Computed values

bare anatase TiO2(101), F atom (bonded to N; one of 3 alike) of intact adsorbed NF3, coverage 0.86 per nm² by PBEsol ΔSCF on r²SCAN+rVV10 geometries (remark: not checked against measurements; at best metastable, as a reacted form is lower; less sure, as electrons probably drifted into a level that the hole pulls down) => F 1s binding energy shift relative to F bonded to N in gas-phase NF3 -0.93 eV
monoclinic HfO2 [P21/c], F on O's site next to Y on Hf's site, charge 0, on the O site with 3 Hf at 2.04 to 2.14 Å, atom: F with 2 Hf at 2.11 to 2.24 Å, 1 Y at 2.24 Å and 3 O at 2.48 to 2.72 Å, part of the defect by r²SCAN ΔSCF (remark: such values missed their lab check, which had only other elements) => ΔEB(F 1s) relative to F_O (q = +1) -0.31 eV, F 1s BE shift due to initial-state effects, relative to the F-on-O defect at q = +1 -0.38 eV, final-state screening term in ΔEB(F 1s) relative to F_O(q = +1) 0.07 eV
bare W(110), F atom (bonded to W, and to W of the surface; one of 3 alike) of intact adsorbed WF6, coverage 0.88 per nm² by r²SCAN ΔSCF on r²SCAN+rVV10 geometries (remark: not checked against measurements; at best metastable, as a reacted form is lower) => F 1s binding energy shift relative to F bonded to W in gas-phase WF6 (work function of the adsorbate-free surface added) -3.62 eV, F 1s BE shift, initial-state part (adsorbate-free surface WF added, reference: F bonded to W in gas-phase WF6) -0.59 eV, F 1s BE shift due to final-state effects, referenced to F bound to W in WF6 vapor (WF of the adsorbate-free surface added to the BE) -3.03 eV